{"formula": "ordered In0.5Ga0.5Se0.5S0.5", "sg": "P6_3mc, no. 186", "xc": "rev-vdW-DF2", "energy of formation [eV/atom]": -0.5}
{"formula": "V2Tl4O7", "sg": "P-3m1, no. 164", "xc": "r²SCAN+rVV10", "energy of formation [eV/atom]": -1.9}
{"formula": "NaCuH3", "sg": "I4/mmm", "xc": "r2SCAN meta-GGA", "energy of formation [eV/atom]": -0.1}
{"formula": "ScZrCuZn", "sg": "P4mm", "xc": "r2SCAN meta-GGA", "energy of formation [eV/atom]": -0.3}
{"formula": "NaBP2O7", "sg": "Pcca, no. 54", "xc": "r²SCAN+rVV10", "energy of formation [eV/atom]": -2.4}
{"formula": "CdCaGe2O6", "sg": "R3, no. 146", "xc": "HSE06 hybrid DFT", "energy of formation [eV/atom]": -1.9}
{"formula": "Cr3Ga5O12", "sg": "I2_13, no. 199", "xc": "r²SCAN+U", "energy of formation [eV/atom]": -2.2}
{"formula": "ordered LiCd0.5Zn0.5", "sg": "F-43m, no. 216", "xc": "r²SCAN+rVV10", "energy of formation [eV/atom]": -0.2}
{"formula": "SnLu4CN2", "sg": "P3m1, no. 156", "xc": "GGA-PBE", "energy of formation [eV/atom]": -1.1}
{"formula": "PtNa2H3", "sg": "Immm, no. 71", "xc": "r2SCAN meta-GGA", "energy of formation [eV/atom]": -0.4}
{"formula": "Th2RhAu", "sg": "P21/m", "xc": "r2SCAN meta-GGA", "energy of formation [eV/atom]": -0.8}
{"formula": "In13N3", "sg": "P3m1, no. 156", "xc": "r²SCAN+rVV10", "energy of formation [eV/atom]": 0.0}
{"formula": "MgOsB4", "sg": "Pbam", "xc": "r2SCAN meta-GGA", "energy of formation [eV/atom]": -0.2}
{"formula": "CdLi4P2", "sg": "R3m, no. 160", "xc": "r²SCAN+rVV10", "energy of formation [eV/atom]": -0.7}
{"formula": "MnNiLi3O5", "sg": "C2/m, no. 12", "xc": "r²SCAN+U", "energy of formation [eV/atom]": -1.9}
{"formula": "ZrCu3Se4", "sg": "P-43m, no. 215", "xc": "GGA-PBEsol", "energy of formation [eV/atom]": -0.5}
{"formula": "IrTcHf2", "sg": "P4/mmm, no. 123", "xc": "r2SCAN meta-GGA", "energy of formation [eV/atom]": -0.9}
{"formula": "CaO2", "sg": "I4/mmm, no. 139", "xc": "HSE06 hybrid DFT", "energy of formation [eV/atom]": -1.9, "measured": "formation enthalpy = -659.4 kJ/mol (298 K)"}
{"formula": "NbInPb2O6", "sg": "R3, no. 146", "xc": "HSE06 hybrid DFT", "energy of formation [eV/atom]": -1.8}
{"formula": "Mo2WTe6", "sg": "R3m, no. 160", "xc": "optB88-vdW", "energy of formation [eV/atom]": -0.2}
{"formula": "ordered BiIn0.5Al0.5Se3", "sg": "Cm, no. 8", "xc": "optB86b-vdW", "energy of formation [eV/atom]": -0.5}
{"formula": "SnHg2F6", "sg": "P-1, no. 2", "xc": "rev-vdW-DF2", "energy of formation [eV/atom]": -2.0}
{"formula": "LaNi4Zn", "sg": "P-6m2", "xc": "r2SCAN meta-GGA", "energy of formation [eV/atom]": -0.3}
{"formula": "NbCu2NaS4", "sg": "P-42m, no. 111", "xc": "r2SCAN meta-GGA", "energy of formation [eV/atom]": -0.9}
{"formula": "KNaSc2O4", "sg": "R-3m", "xc": "GGA-PBEsol", "energy of formation [eV/atom]": -2.9}
{"formula": "Ti2BiNS2", "sg": "R-3m, no. 166", "xc": "r2SCAN meta-GGA", "energy of formation [eV/atom]": -1.3}
{"formula": "Be2B2O5", "sg": "I-42m", "xc": "r2SCAN meta-GGA", "energy of formation [eV/atom]": -2.7}
{"formula": "Ga3Ag9Ti4", "sg": "P4/mmm, no. 123", "xc": "r²SCAN+rVV10", "energy of formation [eV/atom]": -0.2}
{"formula": "OsTaGe", "sg": "Pnma, no. 62", "xc": "r2SCAN meta-GGA", "energy of formation [eV/atom]": -0.2}
{"formula": "SrK2P6", "sg": "P6/mmm, no. 191", "xc": "r²SCAN+rVV10", "energy of formation [eV/atom]": -0.6}
{"formula": "AlSrSi", "sg": "P6_3/mmc, no. 194", "xc": "GGA-PBEsol", "energy of formation [eV/atom]": -0.4}
{"formula": "Ac2Te3Cl", "sg": "P21/c", "xc": "r²SCAN+D4", "energy of formation [eV/atom]": -2.0}